Computed values

full-Heusler Ba2AuSb, (1 1 0) surface plane, 14.3 Å thick layer
functional: HISS
calculated band gap: 0.92 eV

IrPtSn4 (#123), (1 0 1) surface plane, 7.4 Å thick layer
functional: SCAN+rVV10
calculated band gap: 0.00 eV

MoIr6Ga (#123)
functional: OFR2
calculated band gap: 0.00 eV

TiTaMo3 (Fmm2), (110) surface, 10.4 Å film
functional: hybrid DFT (HSE06)
calculated band gap: 0.00 eV

Y2ScCu3 (#123), (1 1 0) surface plane, 9.5 Å thick layer
functional: HISS
calculated band gap: 0.00 eV

InSbS (C2/m), sheet, 4 layers
functional: HSE06+D3
calculated band gap: 1.77 eV

NbRh (P21/m), (010) surface, 11.4 Å film
functional: optPBE-vdW
calculated band gap: 0.00 eV
measured: bulk NbRh (L1_0, P4/mmm): band gap = 0 eV (a metal, no gap)

Ga2AlN2P (#44), (1 0 0) surface plane, 8.5 Å thick layer
functional: HISS
calculated band gap: 3.13 eV

Ba2AgAuAs2 (#187)
functional: hybrid DFT (HSE06)
calculated band gap: 0.00 eV

tetragonal YOCl (P4/nmm), (100) surface, 9.7 Å film
functional: HSE06@PBE
calculated band gap: 5.73 eV

LaYSi2 (#38)
functional: HISS+SOC
calculated band gap: 0.00 eV

NiCu2Sn4 (#166), (10-11) surface plane, 10.8 Å thick layer
functional: hybrid DFT (HSE06)
calculated band gap: 0.00 eV